DFT results

Q: What does PET-MAD-S 1.6 (machine-learned potential) give for MgGe₂ [P6/mmm]?
A: The volume is 19.0 Å³/atom.

Q: What does PBEsol give for AuRhO2 [R-3m] (+1.8% shear strain between [1-100] and [0001]) (remark: doubtful)?
A: The electron effective mass is 0.52 m_e.

Task: estimate the r2SCAN result for TiSiC₂ [P6₃mc] (remark: doubtful).
Answer: hole mass (harmonic mean over directions) 1.546 m_e

Task: estimate the r2SCAN result for Ge₂Si₃ [Imma] (+2% (010) biaxial strain, out-of-plane dimension fixed).
Answer: mean distance to the nearest neighbour 2.407 Å, shortest distance from Si to its first shell of neighbours 2.384 Å and longest distance from Si to its first shell of neighbours 2.440 Å

Q: What does r²SCAN+rVV10 give for GaBN₂ [C2/m]?
A: The calculated band gap is 2.76 eV.

Task: estimate the PBEsol result for Ta₃Al [P4/mmm].
Answer: volume 17.1 Å³/atom

Task: estimate the r2SCAN result for La2MnAlSe6 [Fm-3m].
Answer: volume 23.9 Å³/atom

Task: estimate the PBEsol result for Ag3SeO3F3 [R3].
Answer: formation energy -0.73 eV/atom